First-principles data

Sc2CoPb (P4/mmm) by MGGAC (remark: doubtful) -> magnetic moment 0.16 μ_B/atom